Task: estimate the DD-PBE0 on r2SCAN geometries result for gold interstitial in amorphous La2O3 (charge +3, Fermi level at mid-gap, mean over cells' lowest sites) (remark: not checked against measurements; a learned potential made the glass; the glass settled further in some cells).
Answer: solution energy (atomic Au reference) 0.30 eV

Task: estimate the PBEsol with spin–orbit coupling + Landauer transport result for Ti at the Σ7 (321)[-111] symmetric tilt grain boundary in fcc Ir (substituting for Ir, 1.21 solute atoms per nm²) (remark: the same calculation in r2SCAN missed its lab check on pure metals' clean boundaries; the solute hardly binds there; the solute's site lies off the boundary plane; may not be converged).
Answer: additional specific resistance due to the solute 0.043 fΩ m², resistance-area product 0.786 fΩ m², mean reflection coefficient for electrons 60.1 % and G/A (Landauer) 0.7641 ×10¹⁵ S/m²

Q: What does DFT-HSE06 give for a vacancy–scandium defect pair (V_N–Sc_Al) in wurtzite AlN (P6_3mc) (in its lowest form at each charge) (remark: not checked against measurements)?
A: The ε(0/-1) − E_VBM at ΔV/V = -1.5% (hydrostatic) is 4.261 eV, the ε(0/-1) − E_VBM at ΔV/V = +1.5% (hydrostatic) is 4.204 eV, the Fermi level above EV at which the stable charge state changes between 0 and -1, with -2% biaxial strain in the (001) plane is 4.321 eV, the Fermi level above EV at which the stable charge state changes between 0 and -1, with +2% biaxial strain in the (001) plane is 4.117 eV, the thermodynamic transition level (0/-1) relative to the valence band maximum, uniaxial stress along [100] giving -1% strain, energetically preferred orientation is 4.259 eV and the thermodynamic transition level (0/-1) relative to the valence band maximum, uniaxial stress along [100] giving +1% strain, energetically preferred orientation is 4.220 eV.

Q: What does DFT-HSE06 give for a sulfur–phosphorus defect pair (S_O–P_Si) in alpha-quartz SiO2 (charge 0, spin 1/2, about C1 symmetry, nucleus: Si with 4 O at 1.61 to 1.63 Å, 3.09 Å from the atom with the most spin) (remark: this charge is never the stable one; the isotropic part lacks core polarization)?
A: The ²⁹Si isotropic hf coupling (Axx + Ayy + Azz)/3 is -16.8 MHz and the ²⁹Si anisotropic hyperfine parameter b (with A∥ = a + 2b) is -1.02 MHz.

Task: estimate the DFT-r2SCAN result for an O atom (bonded to 2 In and 2 Ga; 3.94 Å from the defect) at interstitial H (charge +1; as a hydroxyl; nearest metals Ga at 2.5 Å, In at 2.6 Å, Ga at 2.6 Å, Ga at 2.7 Å and In at 2.8 Å) in a-InGaO (In:Ga = 1:1) (remark: such values missed their lab check; a learned potential made the glass; includes a lasting rearrangement of the glass).
Answer: ¹⁷O quadrupolar coupling constant C_Q -3.19 MHz and EFG asymmetry parameter η 0.76

Q: What does HSE06 on r2SCAN geometries give for a Ga atom (bonded to 4 O; to 5 O without the defect; 2.58 Å from the defect) at an O vacancy with one H 2.0 Å away (charge -1; as H on metal; the missing O was bonded to 1 In and 2 Ga; the metals nearest to the vacant site are In at 1.5 Å, Ga at 2.0 Å, Ga at 2.6 Å, Zn at 3.3 Å and Ga at 3.4 Å) in amorphous indium gallium zinc oxide with an atomic ratio of In:Ga:Zn = 2:3:1 (remark: such values missed their lab check; a learned potential made the glass; it may ionize in a larger cell; metals trap two of the electrons, and in HSE06 such forms are almost never as stable as charge +1)?
A: The ⁷¹Ga quadrupolar coupling constant C_Q is 17.0 MHz.

Q: What does r2SCAN+rVV10 give for the reaction Zn-O + CH3OH → Zn-OCH3 + H-O of one molecule with one Zn-O bond in Zn2SiO4 in the amorphous state (at one 1.97 Å bond picked as typical, with the attacked Zn bonded to 4 O, and the leaving O to 1 Si and 2 Zn at angles of 117° and 130° to the bond) (remark: a learned potential made the glass; other bonds change too; rough, as the saddle's unstable mode wasn't resolved; leaves out any barrier to the bond's final parting; includes a lasting rearrangement of the glass)?
A: The transition-state ΔZPE with respect to the free molecule and the bare glass is 0.05 eV.

Q: What does DFT-r2SCAN give for a Si dangling bond back-bonded to three N atoms near the interface of Si3N4 on the polar faces of Al0.25Ga0.75N (1.0 Å into the amorphous Si3N4 from interface 2, the N face, (000-1), of Al0.25Ga0.75N against Si3N4, total charge 0, reaction: Si-H + H2O → Si-OH + H2) (remark: one path at one site in one model; not checked against measurements)?
A: The forward energy barrier is 1.73 eV, the reverse barrier is 1.46 eV and the ΔE_rxn is 0.27 eV.

Q: What does PBE0-D3(BJ) on r2SCAN+rVV10 geometries give for one Ar atom in CaMgSi2O6 in the amorphous state (at one cell's bottleneck, in a ring of 2 Mg, 4 Si and 6 O atoms, centred 1.27 Å from the nearest atom of the undisturbed glass, closest contact Ar to O 2.69 Å) (remark: not checked against measurements; a learned potential made the glass; bonds of the glass change; the top is approximate, as no saddle converged)?
A: The permeation energy barrier ΔE_perm (top of the easiest pathway through the glass, with the free gas as zero) is 2.25 eV and the bottleneck energy of the easiest diffusion path through the glass, relative to the most stable site is 1.92 eV.

Q: What does ωB97M-V/SMD//B3LYP-D4 give for the second intermediate in the aqueous oxidation of the Si-H bond of SiF3-H by H2O2 with F⁻ (3 further explicit waters, etchant at 1 mol/L, its parts already together, multistep oxidation; at this point: adduct)?
A: The Wiberg bond order between the central Si and the leaving H is 0.78, the IAO charge on the central Si atom is 1.71 e and the leaving-hydrogen IAO charge is -0.30 e.

Q: What does DFT-PBEsol give for wurtzite-structure Al0.67Sc0.33N containing 8.33 at.% calcium and 8.33 at.% titanium relative to total cations (stress-free, one quasi-random Al24Sc16Ti4Ca4N48 cell, uniform polarization reversal through the layered hexagonal structure) (remark: the same calculation in r2SCAN+rVV10 missed its lab check; real films switch at far lower fields)?
A: The Ec,int from the path's maximum slope, forward direction is 4.8 MV/cm and the intrinsic switching field from the maximum slope of the energy path, backward is 3.1 MV/cm.

Q: What does DFT (LDA) give for rock-salt AlN co-doped with 25 at.% Be and 25 at.% Si (cation basis) (stress-free, one quasi-random Al24Be12Si12N48 cell) (remark: not checked against measurements)?
A: The a is 3.928 Å.

Task: estimate the transition-state theory on r2SCAN on r2SCAN+rVV10 geometries result for one NH3 molecule in BSG dielectric containing four boron atoms per 15 silicon atoms (represented by Si30B8O72) (remark: not checked against measurements; the glass is a bond-switching model; uncertain by an order of magnitude or more; a real film may be far more permeable; in some cells a lower path may be missing).
Answer: 5-cell median of log₁₀ permeability at 200 °C in the dilute limit, with permeability in mol·m/(m²·s·Pa) -25.1, 5-cell median of log₁₀ permeability at 400 °C in the dilute limit, with permeability in mol·m/(m²·s·Pa) -22.2 and 5-cell median of log₁₀ permeability at 900 °C in the dilute limit, with permeability in mol·m/(m²·s·Pa) -19.2

Q: What does rev-vdW-DF2 give for an ordered monolayer of the thiol C11H22S (R-SH → RS* + ½ H2, R = undec-10-enyl) on bare Co(0001) (remark: not checked against measurements; a small difference, which magnifies errors)?
A: The ΔE per added molecule (3.81 → 4.76 molecules/nm², ΔE < 0 favorable) is -2.5 eV and the ΔE per added molecule (4.76 → 5.44 molecules/nm², ΔE < 0 favorable) is -2.4 eV.

Q: What does r2SCAN ΔSCF give for a Ga atom (with a share of the trapped electrons; neighbours O at 1.88, 1.88 and 1.93 Å; nearest metal Ga at 2.47 Å; 1.5 Å from the defect) at an O vacancy with one H 2.8 Å away (charge -1; as H on metal; the missing O was bonded to 3 Ga; the metals nearest to the vacant site are Ga at 1.5 Å, Ga at 1.7 Å, Ga at 2.2 Å, Ga at 3.2 Å and Ga at 3.3 Å) in a-InGaO (In:Ga = 1:5) (remark: not checked against measurements; a learned potential made the glass; metals trap two of the electrons, and in HSE06 such forms are almost never as stable as charge +1; without the cell's charged background, about 0.2 eV higher per unit of positive charge)?
A: The Ga 2p BE shift vs. mean Ga BE of the defect-free film is -0.51 eV.

Q: What does LAK on r2SCAN geometries give for an O atom (bonded to 2 In and 1 Zn; to 3 In and 1 Zn without the defect; 3.88 Å from the defect) at interstitial H (charge +1; as a hydroxyl; nearest metals Zn at 2.4 Å, Ga at 2.4 Å, In at 2.4 Å, In at 2.5 Å and Zn at 2.6 Å) in amorphous indium gallium zinc oxide with an atomic ratio of In:Ga:Zn = 5:1:3 (remark: such values missed their lab check; a learned potential made the glass)?
A: The ¹⁷O quadrupolar coupling constant C_Q is 3.55 MHz.